DFT-LDA predicts that rutile-phase TiO$_2$ containing 1 Bi and 1 Ta in place of Ti atoms per 16 formula units (lowest-energy configuration found, relaxed to zero stress, space group C2, ideal rutile axes with a ≤ b, single domain at 0 K and constant strain) (remark: the same calculation in r2SCAN+rVV10 missed its lab check; the rutile cell can't hold a distortion that may lower it; a very soft mode makes the permittivity uncertain along one axis; functionals disagree on how polar it is; the cell is polar, so this may be a frozen ferroelectric's response; undoped rutile TiO2 comes out much too soft) has a lowest eigenvalue of ε(0) of 187, an intermediate principal static dielectric constant of 251 and a largest eigenvalue of the static dielectric tensor of 640.

DFT-LDA predicts that a perovskite (SrTiO$_3$)_8 cell with 1 O missing and Er occupying 2 of the Ti positions (minimum-energy configuration among those sampled, fully optimized, P1 symmetry, a ≤ b ≤ c in pseudocubic notation, monodomain, clamped-cell response at 0 K) (remark: the same calculation in r2SCAN+rVV10 missed its lab check; the cell is polar, so this may be a frozen ferroelectric's response; omits the quantum motion that keeps real SrTiO3 non-polar) has a lowest eigenvalue of ε(0) of 25.6, an intermediate principal static dielectric constant of 35.4 and a largest eigenvalue of the static dielectric tensor of 48.5.

r2SCAN+rVV10 with PBEsol's Born charges and ε∞ predicts that (La, Al) co-substituted perovskite BaTiO$_3$ (4 La on Ba sites and 4 Al on Ti sites per 8 formula units) (one quasirandom cell, stress-free, Cc space group, pseudocubic axes ordered a ≤ b ≤ c, monodomain, 0 K, strain fixed) (remark: this method missed its lab check) has a lowest eigenvalue of ε(0) of 52.0, an intermediate principal static dielectric constant of 54.7 and a largest eigenvalue of the static dielectric tensor of 81.4.

r2SCAN+rVV10 with PBEsol's Born charges and ε∞ gives a B1-MgO/B1-ZnO (111) superlattice ((m, n) = (1, 1) cation planes, relaxed to stress σ = 0, SG R$\bar{3}$m, pc axes a ≤ b ≤ c, single domain, T = 0 K, const. strain) (remark: not checked against measurements; r2SCAN+rVV10 misses the rise in permittivity seen in real (Be,Mg)O films) a lowest eigenvalue of ε(0) of 13.2, an intermediate principal static dielectric constant of 15.3 and a largest eigenvalue of the static dielectric tensor of 15.3.

DFT-LDA predicts that rock-salt MgO co-substituted on the Mg site by 1 Nb and 3 Li in 16 formula units (lowest arrangement found, stress-free, space group Fmm2, pseudocubic axes a ≤ b ≤ c, single domain at 0 K and fixed strain) (remark: the same calculation in r2SCAN+rVV10 missed its lab check; r2SCAN+rVV10 misses the rise in permittivity seen in real (Be,Mg)O films) has a lowest eigenvalue of ε(0) of 12.8, an intermediate principal static dielectric constant of 12.8 and a largest eigenvalue of the static dielectric tensor of 13.7.

DFT (PBEsol) predicts that a perovskite cell of 8 BaZrO$_3$ units with 1 of its barium atoms replaced by magnesium (stress-free, space group Amm2, pseudocubic axes a ≤ b ≤ c, single domain at 0 K and fixed strain) (remark: the same calculation in r2SCAN+rVV10 missed its lab check; the cell is polar, so this may be a frozen ferroelectric's response) has a lowest eigenvalue of ε(0) of 33.2, an intermediate principal static dielectric constant of 38.4 and a largest eigenvalue of the static dielectric tensor of 39.8.

DFT-LDA predicts that LaLuO$_3$ with the perovskite structure (coherent (111) film at +2% biaxial strain, one P21/c domain, pseudocubic axes a, b, c from shortest to longest, 0 K, strain held constant) (remark: not checked against measurements) has a lowest eigenvalue of ε(0) of 25.8, an intermediate principal static dielectric constant of 29.3 and a largest eigenvalue of the static dielectric tensor of 35.1.

DFT-LDA gives an anatase TiO$_2$ supercell of 16 formula units with 1 Gd and 1 Ta substituting for Ti (lowest-energy configuration found, relaxed to zero stress, space group P1, parent anatase axes with a ≤ b, single domain at 0 K and constant strain) (remark: the same calculation in r2SCAN+rVV10 missed its lab check; a very soft mode makes the permittivity uncertain along one axis; the cell is polar, so this may be a frozen ferroelectric's response) a lowest eigenvalue of ε(0) of 25.9, an intermediate principal static dielectric constant of 47.8 and a largest eigenvalue of the static dielectric tensor of 94.1.

DFT-LDA gives TiO$_2$:Ce (rutile, 1 Ce_Ti in 16 f.u.) (stress-free, space group Fmm2, the ideal rutile cell's axes a ≤ b, single domain at 0 K and fixed strain) (remark: the same calculation in r2SCAN+rVV10 missed its lab check; the rutile cell can't hold a distortion that may lower it; a very soft mode makes the permittivity uncertain along one axis; functionals disagree over twofold along one direction; functionals disagree on how polar it is; the cell is polar, so this may be a frozen ferroelectric's response; its symmetry isn't settled; undoped rutile TiO2 comes out much too soft) a lowest eigenvalue of ε(0) of 252, an intermediate principal static dielectric constant of 2830 and a lower bound on the highest principal static permittivity of 1800.

DFT-LDA gives a perovskite (SrZrO$_3$)_8 cell with 1 O missing and Zn occupying 1 of the Zr positions (minimum-energy configuration among those sampled, fully optimized, P1 symmetry, a ≤ b ≤ c in pseudocubic notation, monodomain, clamped-cell response at 0 K) (remark: the same calculation in r2SCAN+rVV10 missed its lab check) a lowest eigenvalue of ε(0) of 24.5, an intermediate principal static dielectric constant of 27.7 and a largest eigenvalue of the static dielectric tensor of 32.1.